* gaseous AlF3(NHMe2), name: (dimethylamine)trifluoroaluminium: CCSD(T)//ωB97X-D3(BJ) (remark: not checked against measurements) vertical ionization energy 12.54 eV, adiabatic ionization energy (the cation is in loosely held pieces) 9.79 eV
* In-Ga-Zn oxide (amorphous, 1:1:4 metal atomic ratio), O atom (of a hydroxyl; neighbours Ga at 1.90 Å (which has 4 O), Zn at 2.04 Å (4 O); H at 0.981 Å; 0.98 Å from the defect) at interstitial H (charge +1; as a hydroxyl; nearest metals Ga at 2.4 Å, Zn at 2.6 Å, In at 2.6 Å, Ga at 3.1 Å and Ga at 3.5 Å): LAK ΔSCF on r2SCAN geometries (remark: a learned potential made the glass; without the cell's charged background, about 0.2 eV higher per unit of positive charge) core-level O 1s binding-energy shift (relative to its element's mean in the defect-free film) 2.08 eV
* the gas-phase ion-pair formation e⁻ + TaF3Cl2 → TaF2Cl2⁺ + F⁻ + e⁻: PBE0-D3(BJ)//ωB97X-D3(BJ) (remark: not checked against measurements) thermochemical threshold energy at 0 K 9.73 eV
* anatase (titania), Al substitutional on Ti, charge +1, spin 1, about Cs symmetry, nucleus: O with 3 Ti at 1.91 to 2.02 Å, 2.71 Å from the atom with the most spin, mean of 2 alike: HSE06 (remark: a lower, rearranged state exists) isotropic ¹⁷O hyperfine coupling a -5.81 MHz, axial ¹⁷O hyperfine coupling b (A∥ = a + 2b) -4.06 MHz, quadrupole coupling eQVzz/h of ¹⁷O 1.41 MHz, field-gradient asymmetry η 0.53, net spin on the atom (in its Voronoi cell) 0.051 electrons, net s spin on the atom (in its PAW sphere) 0.002 electrons
* isolated Kr⁰–Ba⁰ atom pair, zero of energy at infinitely separated atoms, lowest electronic state obtained: scalar-relativistic CCSD(T) (remark: not checked against measurements) interaction energy (0.9 Å apart) 392.6 eV, interaction energy (1 Å apart) 266.5 eV, interaction energy (1.1 Å apart) 186.9 eV, interaction energy (1.2 Å apart) 133.3 eV, interaction energy (1.3 Å apart) 95.36 eV, interaction energy (1.4 Å apart) 69.23 eV
* alpha-quartz silicon dioxide, defect pair of a Ge substitutional on Si and an O-site vacancy, charge -1, spin 1/2, about C1 symmetry, nucleus: Ge with 3 O at 1.84 to 1.87 Å and 1 Si at 2.62 Å, part of the defect and with the most spin: r2SCAN on HSE06 geometries (remark: a lower, rearranged state exists; the isotropic part lacks core polarization) isotropic ⁷³Ge hyperfine coupling a -482 MHz, axial ⁷³Ge hyperfine coupling b (A∥ = a + 2b) -11.1 MHz
* isolated He⁰–As⁰ atom pair, state: lowest found, ratio: interaction energy / unscreened nuclear repulsion energy: scalar-relativistic r2SCAN (remark: not checked against measurements) screening function (0.3 Å apart) 0.175, screening function (0.35 Å apart) 0.142, screening function (0.4 Å apart) 0.117, screening function (0.45 Å apart) 0.0990, screening function (0.5 Å apart) 0.0839, screening function (0.6 Å apart) 0.0598
* In-Ga-Zn oxide (amorphous, 2:1:2 metal atomic ratio), Ga atom (bonded to 5 O; 2.52 Å from the defect) at interstitial H (charge +1; as a hydroxyl; nearest metals Zn at 2.4 Å, In at 2.5 Å, Ga at 2.5 Å, Ga at 2.5 Å and Zn at 2.6 Å): r2SCAN (remark: such values missed their lab check; a learned potential made the glass) quadrupole coupling C_Q of ⁷¹Ga 11.6 MHz, field-gradient asymmetry η 0.83
* reaction Ir(CH3C(O)CC(CH3)O)(acac)2* → Ir(acac)2* + CH3C(O)CC(CH3)O* on Ir(111), acac: acetylacetonate: optB88-vdW//rev-vdW-DF2 (remark: this method puts whole depositions too far uphill) reaction energy (each species adsorbed separately) -0.45 eV
* a-Si$_3$N$_4$ slab terminated by NH$_2$ (4.3 nm⁻²) and NH (4.3 nm⁻²), inhibitor layer of pyrrole (bound by pyrrole → C4H4N* + H*, opening a bond of the surface), 1.16 nm² supercell: r2SCAN+rVV10 (remark: this method missed its lab check on layers' densities and losses; one patch of a glass that a learned potential made; sensitive to the site; the slab has a lower form; this layer may not form) reaction energy per added molecule (from 0 to 0.9 per nm²) -2.04 eV
* intermediate in the aqueous cleavage of the Si-Cl bond of SiH3-Cl by acid hydrolysis with H3O⁺, 3 further explicit waters, etchant at 1 mol/L, associative path; at this point: adduct: ωB97M-V/SMD//B3LYP-D4 Si-Cl Wiberg bond order (bond to the leaving group) 0.61, intrinsic atomic orbital charge on the central Si 0.85 e, intrinsic atomic orbital charge on the leaving Cl -0.56 e, Si-O Wiberg bond order (new bond) 0.30
* P-doped amorphous SiO2 (PSG) with eight Si atoms for every P atom (simulation cell Si$_{32}$P$_4$O$_{74}$), one CO2 molecule, deepest energy well in a single cell, centered 2.98 Å from the closest atom of the undisturbed matrix, with a closest contact of 2.97 Å between C and O: rev-vdW-DF2 on r2SCAN+rVV10 geometries (remark: not checked against measurements; the glass is a bond-switching model) solution energy (from the free gas, negative if bound) -0.46 eV